DFT results

When a (10-10) slab of U<sub>4</sub>ReOsAl<sub>6</sub> (P-3m1) (slab thickness = 13.6 Å) is calculated with rVV10, the density of electronic states g(E) within roughly 0.2 eV on either side of the Fermi level is 1.495 states/eV per atom, the spin polarisation near the Fermi level is 12.94 % and the maximum local spin moment is 1.050 Bohr magnetons.

We ran DFT-HSE06 on a (11-20) slab of HfZrCS (R3m) (slab thickness = 10.1 Å) and found that its density of electronic states g(E) within roughly 0.2 eV on either side of the Fermi level is 0.270 states/eV per atom.

We ran r²SCAN+D3(BJ)-ATM+SOC on a two-dimensional structure of TiTe<sub>2</sub> (P6<sub>3</sub>mc) (layer count 2) and found that its density of electronic states g(E) within roughly 0.2 eV on either side of the Fermi level is 0.433 states/eV per atom.

When a (1 0 0) slab of LaPdNiSb<sub>2</sub> (P4/nmm) (slab thickness = 6.8 Å) is calculated with BEEF-vdW (remark: doubtful), the density of electronic states g(E) within roughly 0.2 eV on either side of the Fermi level is 0.589 states/eV per atom.

When a (1 0 0) slab of AuAg<sub>4</sub>Al (Cmmm) (slab thickness = 7.8 Å) is calculated with DFT (LDA), the density of electronic states g(E) within roughly 0.2 eV on either side of the Fermi level is 0.367 states/eV per atom.

When a (1 1 0) slab of Rh<sub>4</sub>CoGa<sub>5</sub> (P4/mmm) (slab thickness = 6.3 Å) is calculated with DFT-HSE06, the density of electronic states g(E) within roughly 0.2 eV on either side of the Fermi level is 0.280 states/eV per atom and the spin polarisation near the Fermi level is -1.71 %.

When a (10-10)-oriented slab of Sr<sub>2</sub>Zn<sub>6</sub>Ga<sub>3</sub> (thickness: approx. 13 Å, indexing: ordered cell, substitution: Al for outermost Ga) is calculated with DFT-r2SCAN, the density of electronic states g(E) within roughly 0.2 eV on either side of the Fermi level is 0.404 states/eV per atom.

When a (0001) slab of Ca<sub>2</sub>Pd<sub>6</sub>Sn (P-3m1) (slab thickness = 6.0 Å) is calculated with DFT-PBEsol, the density of electronic states g(E) within roughly 0.2 eV on either side of the Fermi level is 0.285 states/eV per atom.